Calculated properties

At the AM05 level, Cr4Ga (I4/m) shows a reflectance at 589 nm of 64.52 %, a refractive index at 589 nm of 4.883, an extinction coefficient at 589 nm of 4.521, a refractive index at 193 nm of 1.528 and an extinction coefficient at 193 nm of 2.325.
At the optB88-vdW level, cubic TiRhCu$_{4}$ (F-43m, cubic) shows a formation energy of -0.16 eV per atom.
According to r2SCAN meta-GGA, orthorhombic TiCoCu (Cmcm, orthorhombic) has a volume of 12.4 Å³ per atom.
At the r2SCAN meta-GGA level, tetragonal CuAgSc$_{2}$S$_{4}$ (I-4, tetragonal) (superlattice with a 1 + 1 repeat) shows a volume of 22.4 Å³ per atom.
According to HSE06 hybrid DFT, MnSeS (P3m1) (1 + 1 superlattice) has a largest spin moment on one atom of 3.629 μB.
According to vdW-DF3-opt1, V2CGe (P63/mmc) has a density of states within about 0.4 eV of the Fermi level of 0.659 states/eV per atom.
At the r2SCAN meta-GGA level, cubic TiTaNbCo (F-43m, cubic) shows a formation energy of -0.01 eV per atom.
According to r2SCAN meta-GGA, cubic HfAuGa (F-43m, cubic) has a hole mass (harmonic mean over directions) of 0.681 m_e, a shear modulus (Hill average) of 59.09 GPa, a Young's modulus (Hill average) of 155.2 GPa, an elastic constant C11 of 190.1 GPa, an elastic constant C12 of 113.0 GPa and an elastic constant C44 of 78.64 GPa.
According to PET-OMat-S (machine-learned potential), orthorhombic Hf$_{2}$CoNi (Amm2, orthorhombic) has a shear modulus (Hill average) of 36.39 GPa, a Young's modulus (Hill average) of 101.1 GPa, a Poisson's ratio (Hill average) of 0.389, a longitudinal speed of sound in a polycrystal of 4.035 km/s, a transverse speed of sound in a polycrystal of 1.719 km/s and an elastic Debye temperature of 229.6 K.
According to r2SCAN meta-GGA, rhombohedral In$_{2}$TeSe (R3m, rhombohedral) has a volume of 28.4 Å³ per atom.
At the r2SCAN meta-GGA level, monoclinic SrMgNiPdSi$_{2}$ (P2/m, monoclinic) (superlattice with a 1 + 1 repeat) shows a mean distance from Ni to its 7 nearest neighbours of 2.489 Å and a mean distance from Pd to its 7 nearest neighbours of 2.604 Å.
At the r2SCAN meta-GGA level, Lu2NiIrAl4 (Amm2) (1 + 1 superlattice) shows a mean distance from Ir to its 9 nearest neighbours of 2.667 Å.
At the HSE06+D3 level, monoclinic AgAuP$_{2}$O$_{4}$ (Pm, monoclinic) (superlattice with a 1 + 1 repeat) shows a calculated band gap of 1.16 eV.
At the SevenNet-l3i5 (machine-learned potential) level, trigonal Sc$_{4}$InGaS$_{2}$ (P-3m1, trigonal) (superlattice with a 2 + 2 repeat) shows a bulk modulus of 90 GPa.
According to rSCAN, monoclinic Rb$_{2}$Al$_{2}$AsP (P2/m, monoclinic) (superlattice with a 1 + 1 repeat) has a calculated band gap of 0.80 eV.
According to r²SCAN-L, monoclinic PdPtNi$_{2}$Ge$_{2}$ (P2$_{1}$/m, monoclinic) (superlattice with a 2 + 2 repeat) (remark: doubtful: it includes the strain energy of another functional's geometry) has a formation energy of -0.37 eV per atom.
At the DFT (PBEsol) level, monoclinic Li$_{2}$LaBiSe$_{4}$ (P2/m, monoclinic) shows a calculated band gap of 1.33 eV.
According to PET-OMat-S (machine-learned potential), tetragonal Ga$_{2}$SSe$_{2}$ (I4$_{1}$md, tetragonal) has a formation energy of -0.60 eV per atom.
According to r²SCAN+D3(BJ), ZrVTe4 (P-3m1) (2 + 2 superlattice) has a density of 6.462 g/cm³, a mean distance to the nearest neighbour of 2.807 Å, a lattice constant a of 3.862 Å, a lattice constant c of 25.96 Å, a mean distance from Zr to its 6 nearest neighbours of 2.882 Å and a mean distance from V to its 6 nearest neighbours of 2.735 Å.
According to HSE06 hybrid DFT, tetragonal Zr$_{4}$IrCu (P4/mmm, tetragonal) has a calculated band gap of 0.00 eV.
At the HSE06 hybrid DFT level, orthorhombic Sr$_{4}$GeSi$_{3}$ (Pmm2, orthorhombic) shows a density of states within about 0.4 eV of the Fermi level of 0.286 states/eV per atom.
According to SevenNet-0 (machine-learned potential), ZrTiGaC (Pm) (1 + 1 superlattice) has a volume of 15.5 Å³ per atom.
At the PBEsol+DMFT level, tetragonal Fe$_{2}$Co$_{2}$Al$_{3}$Si (P4/mmm, tetragonal) (superlattice with a 4 + 4 repeat) shows a largest lasting moment of a d shell in the paramagnet of 0.435 μB, a largest instantaneous moment of a d shell of 1.665 μB and a mass enhancement of the quasiparticles of 1.488.
According to PET-OMat-S (machine-learned potential), Ni3Bi (Pm-3m) has a formation energy of 0.17 eV per atom.